Simulation summary

DFT (PBEsol) run on tetragonal MnFe3Ni in I4mm finished: volume = 10.8 A^3/atom